PdCu₈ (I4/mmm), under uniaxial strain of +2.4% in the [001] direction / r2SCAN meta-GGA (remark: doubtful: the k-mesh, or the interpolation on it, may be too coarse) / electronic density of states near the Fermi level (within about 0.2 eV) 0.270 states/eV per atom
RbGeO (I4/mmm), under 2 GPa / r2SCAN meta-GGA / electronic density of states near the Fermi level (within about 0.2 eV) 0.170 states/eV per atom
Ni₂TaAl (P4/mmm) / rSCAN / volume 12.8 Å3/atom
Ag₇Zr₆F₃₁ (R3̄) / HSE06 hybrid DFT / calculated smallest direct gap 4.938 eV
IrPd₂NiSi₄ (Pm) / r2SCAN meta-GGA / average nearest-neighbor distance at the 6-coordinate Ir site 2.457 Å
AgCuIn (I4/mmm) / PET-MAD-S 1.6 (machine-learned potential) / elastic stiffness constant C11 92.75 GPa / elastic stiffness constant C12 66.01 GPa / elastic stiffness constant C13 65.16 GPa / elastic stiffness constant C33 142.9 GPa / elastic stiffness constant C44 -15.18 GPa
Fe3Ni2 (I4/mmm) / GGA-PBEsol / crystallographic density D_x 8.676 g cm⁻³ / nearest-neighbor distance averaged over all atoms 2.400 Å / unit cell dimension a 2.846 Å / unit cell dimension c 13.47 Å / average nearest-neighbor distance at the 8-coordinate Ni site 2.418 Å
CsNa₂BiSe₄ (I4̄2m) / r2SCAN meta-GGA (remark: without LO-TO splitting) / highest optical phonon frequency at Γ 209 cm-1
ordered Bi₂Se₀.₅S₀.₅ (P3̄m1) / r2SCAN+rVV10 / formation enthalpy -0.19 eV/atom
ScBiS₃ (R3c), +1% biaxial strain parallel to (0001) / HSE06 hybrid DFT / unit cell dimension a 6.895 Å / unit cell dimension c 17.66 Å / crystallographic density D_x 4.798 g cm⁻³ / nearest-neighbor distance averaged over all atoms 2.600 Å / shortest Bi–neighbor distance in the first coordination shell 2.729 Å / largest Bi–ligand distance in the first coordination shell 2.913 Å
KCO₂H (Cmcm), -2% biaxial strain parallel to (100) / r2SCAN meta-GGA / median photon energy hν for optical transitions 13.16 eV / E_strain 1.560 meV per atom / mean in-plane stress σ_∥ (positive = tensile) -0.670 GPa
Au₁₂In₃Sn (P4/mmm) / SevenNet-l3i5 (machine-learned potential) / volume 19.2 Å3/atom